Simulation summary

| Compound | Symmetry | System | Theory | Electronic density of states near the Fermi level (within about 0.4 eV) [states/eV per atom] |
|---|---|---|---|---|
| trigonal W2Mo4C5Si | P3m1 | Ga substituting for Si (GaSi), on 1 of 4 sublattice sites | HSE | 0.264 |
| hexagonal Ba2Ga3Si | P-6m2 | - | LDA | 0.570 |